First-principles data

Calculations on initially unpassivated copper (111) surface with fluorine adsorbed to an areal density of 1.5 atoms/nm² (periodic surface cell, 0.66 nm² in area) with r2SCAN+rVV10 (remark: from a provisional projection) yield a mean F-Cu ICOHP (added F bonded to 3 Cu, in an fcc hollow) of -1.06 eV and a mean F-Cu bond order ICOBI (added F bonded to 3 Cu, in an fcc hollow) of 0.11.